amorphous In-Ga-Zn oxide (In:Ga:Zn = 1:3:2), H atom (of a hydroxyl; nearest O at 0.977 and 1.84 Å; its O has Zn at 1.94 Å (which has 5 O), In at 2.13 Å (4 O)) at interstitial H (charge -1; as a hydroxyl; nearest metals Zn at 2.3 Å, Zn at 2.4 Å, Ga at 2.6 Å, In at 2.6 Å and In at 3.0 Å) by r2SCAN meta-GGA (remark: such values missed their lab check, which had only other elements; a learned potential made the glass; metals trap two of the electrons, and in HSE06 such forms are almost never as stable as charge +1) → quadrupolar coupling C_Q(²H) 0.250 MHz, electric field gradient asymmetry parameter 0.07
gallium zinc oxide (amorphous, 5 Ga per 1 Zn), H atom (neighbours Ga at 1.55 Å (which has 3 O), Zn at 2.06 Å (4 O); nearest O at 2.30 and 2.46 Å) at interstitial H (charge -1; as H on metal; nearest metals Ga at 1.5 Å, Zn at 2.1 Å, Ga at 2.5 Å, Ga at 2.8 Å and Ga at 2.9 Å) by LAK on r2SCAN geometries (remark: such values missed their lab check, which had only other elements; a learned potential made the glass; usually not the lowest form at this charge) → quadrupolar coupling C_Q(²H) 0.090 MHz, electric field gradient asymmetry parameter 0.07